First-principles data

1. MoReS₃Se in P3m1, +3.6% biaxial strain in the (0001) plane: GGA-PBE magnetic moment per atom 0.07 μ_B/atom
2. Cu₂O in Fm3̄m: SevenNet-l3i5 (machine-learned potential) (remark: doubtful: the cell is unstable against strain in DFT) B0 204 GPa [experiment: Cu2O (Cu2O type, Pn-3m): bulk modulus 111.96 GPa (adiabatic, Hill average from single-crystal elastic constants, ultrasonic pulse)]